Q: What does HSE06 give for a V_O centre in the near-interface region of the SiO$_{2}$/4H-SiC(1$\bar{1}$00) system (a-SiO$_{2}$ side, 2.0 Å from interface 1, site with 2 Si nearest neighbors) (remark: one site in one model)?
A: The net spin magnetic moment in charge state +2 is 0.00 Bohr magnetons and the nearest Si–Si spacing across the vacancy for q = +2 is 4.12 Å.